r2SCAN predicts that Y₃AgIn₅ (space group #189) has a shortest Ag–In bond length of 2.91 Å, a shortest In–In distance of 2.91 Å and a shortest Y–Ag bond length of 3.08 Å.
r2SCAN gives LaScS₃ (space group #62) a shortest Sc–S bond length of 2.50 Å and a shortest La–S bond length of 2.98 Å.
r2SCAN+U predicts that Cs₂CoU₃O₁₂ (space group #166) has a shortest Co–O bond length of 1.87 Å, a shortest U–O bond length of 1.98 Å and a shortest Cs–O bond length of 3.25 Å.
r2SCAN+rVV10 gives In₂Ge₃Br₈ (space group #12) a shortest Ge–Br bond length of 2.67 Å and a shortest In–Br bond length of 3.21 Å.